Calculated properties

Calculations on Mn on Si's site in Si2N2O (Cmc21) (charge +1, spin 1, about C1 symmetry, nucleus: O with 1 Si at 1.66 Å and 1 Mn at 1.68 Å, 1.68 Å from the atom with the most spin) with r2SCAN on HSE06 geometries yield an oxygen-17 quadrupole coupling constant (QCC) of -4.44 MHz and an integrated spin magnetization in the atom's Voronoi volume of 0.026 electrons.

Calculations on the decomposition of SiH$_{3}$N(CH$_{3}$)$_{2}$* to SiH$_{2}$N(CH$_{3}$)$_{2}$* + H* over silicon-terminated TaSi$_{2}$(10$\bar{1}$2) with preadsorbed tantalum (17.7 atoms/nm²) (1.53 nm² cell) with optB88-vdW//rev-vdW-DF2 (remark: the same calculation in rev-vdW-DF2 missed its lab check on clean surfaces' barriers; the layer has a lower arrangement that the search missed) yield an E$_{TS}$ − E(gas-phase reactant) of -3.32 eV.

Calculations on a Na–H defect pair (Na$_{\mathrm{Mg}}$–H$_{\mathrm{i}}$) in MgO (Fm$\bar{3}$m) (charge -1, spin 1/2, about C3v symmetry, nucleus: Mg with 6 O at 1.98 to 2.12 Å, 3.53 Å from the atom with the most spin, mean of 3 alike) with DD-PBE0 on HSE06 geometries (remark: this charge is never the stable one; the isotropic part lacks core polarization) yield an isotropic hyperfine constant a(²⁵Mg) of -0.77 MHz and an axial component b of the ²⁵Mg hyperfine tensor (A$_{∥}$ = A$_{iso}$ + 2b) of -0.17 MHz.

With r2SCAN meta-GGA, we obtain for a regular Si atom (as a self-trapping site) near the interface of La-doped HfO2/SiO2 on Si(001) (2.0 Å into the amorphous SiO2 from interface 4, the lower (001) face of Si against SiO2, at a site bonded to 4 O, Fermi level at the VBM of Si) (remark: one site in one model; not checked against measurements) a formation energy relative to the as-built neutral site at charge 0 of 0.00 eV.

With DFT (PBEsol), we obtain for C diffusion along the coincidence interface of Cu(111) with Si-terminated 3C-SiC(111) (matched at 13:9 surface cells, rotated by 13.9°, SiC strained by -1.4% and -1.4%) (remark: the same calculation in r2SCAN missed its lab check; an idealized interface) a substitutional C energy relative to the most stable C site there of 0.35 eV and a relative stability of the C interstitial (energy above the lowest-energy C state there) of 0.00 eV.

Calculations on Al diffusion via vacancies in RuSi (Pm$\bar{3}$m) (on Ru's site, paired with a vacancy of Ru) with r2SCAN meta-GGA (remark: not checked against measurements; may not be converged with the cell's size) yield an impurity–vacancy binding energy (positive if attractive) of 0.25 eV.

With HSE06 hybrid DFT, we obtain for Sc on Al's site in rhombohedral LaAlO3 (R-3c) (net spin 1 μB at charge +1 and 0 μB at charge 0) (remark: from an extrapolated curve; such barriers missed their lab check, and real ones can be far lower) a hole capture barrier E$_{b}$ (classical, CCD, initial charge state q = 0) of 0.16 eV and a hole capture barrier from Marcus theory (initial charge state 0) of 0.19 eV.

Calculations on the gas-phase dissociative ionization e⁻ + Cr(CO)5(SMe2) → Cr(CO)4(SMe2) + CO⁺ + 2 e⁻ with r2SCAN-D4//ωB97X-D3(BJ) (remark: not checked against measurements) yield a thermochemical reaction threshold ΔE(0 K) of 15.56 eV.

Calculations on La on Zr's site next to La on Zr's site in ZrSiO4 (I41/amd) (charge -1, spin 1/2, about Cs symmetry, nucleus: O with 1 Si at 1.60 Å, 1 Zr at 2.14 Å and 1 La at 2.53 Å, 2.44 Å from the atom with the most spin) with r2SCAN on HSE06 geometries (remark: in a test radical the isotropic part was over 25% off the all-electron value) yield an isotropic hyperfine interaction with the oxygen-17 nucleus of -17.9 MHz and a uniaxial hyperfine constant b of the oxygen-17 nucleus (A∥ = a + 2b) of -26.4 MHz.

With DLPNO-CCSD(T)/CBS//B3LYP-D4 plus ωB97M-V/SMD solvation, we obtain for the aqueous cleavage of the B-O bond of [B(OH)F2-OSiH3]⁻ (a cluster model of borosilicate glass) by HF with H3O⁺ (3 further explicit waters, etchant at 1 mol/L, its parts already together, dissociative path) (remark: this method missed its lab check) a Gibbs free energy barrier at 25 °C (largest rise from the reactants or any preceding minimum) of 50.9 kJ/mol and a log10(k$_{Eyring}$/s⁻¹) per bond at 25 °C with 1 mol/L pre-associated etchant of 3.9.

Calculations on a Cl-for-As substitution (Cl$_{\mathrm{As}}$) in ordered AlSb$_{0.75}$As$_{0.25}$ (P$\bar{4}$3m) (an ordered alloy) with G₀W₀@r2SCAN + r2SCAN+rVV10 relaxation energies (remark: spin-orbit coupling matters here, and is left out; not converged with the cell's size; not checked against measurements) yield a transition level (+2/0) above E$_{v}$ of 0.89 eV.

With transition-state theory on RPBE with r2SCAN+rVV10's prefactor, we obtain for a single Mn adatom on Ir(111) under 1.5% of biaxial compression (remark: not checked against measurements) a per-path rate constant for hopping in the lowest-barrier direction at 25 °C of 4.7e+09 s⁻¹, a per-path rate constant for hopping in the lowest-barrier direction at 100 °C of 1.6e+10 s⁻¹ and a per-path rate constant for hopping in the lowest-barrier direction at 250 °C of 6.8e+10 s⁻¹.